1. clean Si(100)-p(2×2) with buckled dimers vs. amorphous HfO2 with 6.7 OH/nm², initial uptake of SnCl4 with no inhibitor, p_precursor = 10 Pa: transition-state theory on optB88-vdW//r2SCAN+rVV10 (no better than guessing on published processes) (remark: r2SCAN+rVV10 missed its lab check on sticking probabilities; first steps on ideal surfaces, not a film's selectivity; one patch of a glass that a learned potential made; this approach missed its lab check on selectivity; uptake on HfO2 may be too high; uptake on bare Si may be too high) log10 S at 250 °C (S being the uptake rate on bare Si divided by that on HfO2) 0.0, log10 S at 400 °C (S being the uptake rate on bare Si divided by that on HfO2) 0.3, log10 S at 550 °C (S being the uptake rate on bare Si divided by that on HfO2) 0.8